DFT results

LaHfN2 [P4/mmm]; LDA (VWN); average DOS within approximately ±0.2 eV of the Fermi level: 0.261 states/eV per atom; average electron speed at the Fermi level: 7.577 10⁵ m/s